First-principles data

| Crystal | Space group | Case | Functional | Remark | Result |
|---|---|---|---|---|---|
| CdPdAu6 | I4/mmm, #139 | under 4 GPa | r²SCAN | doubtful | N(E) within ~0.2 eV of E_F 0.283 states/eV per atom |
| TaMoRhPt | Pmmm, #47 | - | PBEsol | - | N(E) within ~0.2 eV of E_F 0.528 states/eV per atom; Fermi-surface average of v_F 6.194 10⁵ m/s; Voigt–Reuss–Hill shear modulus 149.2 GPa; VRH Young's modulus 381.5 GPa; polycrystalline Poisson's ratio ν (Hill average) 0.278; speed of sound (longitudinal, polycrystalline) 5.536 km/s |
| Ta2ZrTiN4 | Cmmm | - | LAK | doubtful: the k-mesh, or the interpolation on it, may be too coarse | N(E) within ~0.2 eV of E_F 0.377 states/eV per atom |
| AlPtS2 | R-3m, #166 | - | optB88-vdW | - | N(E) within ~0.2 eV of E_F 0.477 states/eV per atom; Fermi-surface average of v_F 4.110 10⁵ m/s |
| La2Pd2PBiO2 | P4mm, #99 | - | r2SCAN+D3(BJ)-ATM | - | N(E) within ~0.2 eV of E_F 0.463 states/eV per atom |
| InGaTe | P3m1, #156 | uniaxial [0001] strain of +2% | HISS+SOC | - | N(E) within ~0.2 eV of E_F 0.253 states/eV per atom; Fermi-surface average of v_F 8.612 10⁵ m/s; ΔE vs. the undeformed cell 0.662 meV/atom; uniaxial stress σ (positive in tension) 0.316 GPa |
| Zr2PtPd | Cmmm | - | PBEsol | - | N(E) within ~0.2 eV of E_F 1.056 states/eV per atom; Fermi-surface average of v_F 4.547 10⁵ m/s |
| WCo | P4/mmm, #123 | - | PBEsol+SOC | - | N(E) within ~0.2 eV of E_F 0.642 states/eV per atom |
| Zr4CN3 | Pmmm, #47 | - | WC | - | N(E) within ~0.2 eV of E_F 0.322 states/eV per atom |
| HfCuGaAl | Pmmm, #47 | - | SCAN | - | N(E) within ~0.2 eV of E_F 0.317 states/eV per atom; Fermi-surface average of v_F 6.764 10⁵ m/s |
| BaIrGe | P4/nmm, #129 | biaxially strained by +3% in the (001) plane | WC | - | N(E) within ~0.2 eV of E_F 0.627 states/eV per atom |
| CaRh3Ga2 | P6/mmm, #191 | same cell size and shape as LaRh3Ga2 | PBEsol | doubtful | N(E) within ~0.2 eV of E_F 0.551 states/eV per atom |
| Cu2AgZn | Pm, #6 | - | BEEF-vdW | - | N(E) within ~0.2 eV of E_F 0.272 states/eV per atom |
| ordered Zr0.5Ti0.5TaMo3 | Amm2, #38 | - | optB86b-vdW | - | N(E) within ~0.2 eV of E_F 0.871 states/eV per atom |
| V2Pd | P4/nmm, #129 | - | SCAN | - | N(E) within ~0.2 eV of E_F 0.875 states/eV per atom |
| MgYZn4 | Immm | - | r2SCAN+SOC | - | N(E) within ~0.2 eV of E_F 0.396 states/eV per atom |
| Ta4CSb2P | P-3m1, #164 | - | HSE06 | - | N(E) within ~0.2 eV of E_F 0.350 states/eV per atom |
| InB4P4Sb | Imm2 | - | SCAN | - | N(E) within ~0.2 eV of E_F 0.058 states/eV per atom |
| SrPdAu4 | P-6m2, #187 | - | LDA (VWN) | - | N(E) within ~0.2 eV of E_F 0.269 states/eV per atom |
| ZnPt2Si2 | C2/m, #12 | - | SOGGA11 | - | N(E) within ~0.2 eV of E_F 0.292 states/eV per atom |
| 3R-NbS2 | R3m | -1% biaxial strain in the (0001) plane | optB88-vdW | - | N(E) within ~0.2 eV of E_F 0.936 states/eV per atom; Fermi-surface average of v_F 2.197 10⁵ m/s; ΔE vs. the undeformed cell 2.664 meV/atom; average in-plane normal stress (+ tensile, − compressive) -2.435 GPa |
| Si5C | Imm2, #44 | - | PBEsol | - | N(E) within ~0.2 eV of E_F 0.081 states/eV per atom; direction-averaged ω_p 1.709 eV; ρ × λ (directional average) 80.95 10⁻¹⁶ Ω m² |
| ZrCoZn | Cmcm, #63 | - | OFR2 | - | N(E) within ~0.2 eV of E_F 0.575 states/eV per atom |
| Sc3Pd2Zn | P4/mmm, #123 | - | PBEsol | doubtful: the average over energy may be far from the value at the Fermi level itself, and can even change the other way | N(E) within ~0.2 eV of E_F 0.639 states/eV per atom |
| InSH | P-6m2, #187 | - | HISS | - | N(E) within ~0.2 eV of E_F 0.159 states/eV per atom; Fermi-surface average of v_F 6.401 10⁵ m/s |
| CuSnS3 | R-3 | -2.25% uniaxial strain along [0001] | HSE06+D3(BJ) | - | N(E) within ~0.2 eV of E_F 0.520 states/eV per atom |
| Cu6In2N | Fm-3m | - | r2SCAN+SOC | doubtful | N(E) within ~0.2 eV of E_F 0.466 states/eV per atom |
| CaCoRuGe2 | I-4m2, #119 | - | optB86b-vdW | - | N(E) within ~0.2 eV of E_F 0.592 states/eV per atom |
| TaMo6 | R-3m, #166 | biaxially strained by -1% in the (0001) plane | PBEsol | - | N(E) within ~0.2 eV of E_F 0.496 states/eV per atom; ΔE vs. the undeformed cell 4.019 meV/atom; average in-plane normal stress (+ tensile, − compressive) -4.210 GPa |
| Ti3Ir2CuGaAl2 | Amm2, #38 | - | PBEsol | - | N(E) within ~0.2 eV of E_F 0.454 states/eV per atom; Voigt–Reuss–Hill shear modulus 92.11 GPa; VRH Young's modulus 235.7 GPa; polycrystalline Poisson's ratio ν (Hill average) 0.280; speed of sound (longitudinal, polycrystalline) 5.767 km/s; shear sound speed (polycrystalline) 3.190 km/s |
| Ag2CdPbS2Se2 | Fmm2, #42 | strained +1.2% in shear between [100] and [010] | r²SCAN | - | N(E) within ~0.2 eV of E_F 0.090 states/eV per atom; ΔE vs. the undeformed cell 0.073 meV/atom; τ_shear 0.073 GPa |
| AgIn5 | P4/mmm, #123 | - | vdW-DF3-opt2 | - | N(E) within ~0.2 eV of E_F 0.443 states/eV per atom |